## Ag3Ca4Ge (R-3m), uniaxial strain ∥ [11-20]: +1.6%, transverse dimensions constant
r2SCAN results
mean distance to the nearest neighbour: 3.127 Å
shortest distance from Ge to its first shell of neighbours: 3.127 Å
longest distance from Ge to its first shell of neighbours: 3.176 Å

## Sn2Cd3S3Te2 (R3m)
HSE06 results
calculated band gap: 0.00 eV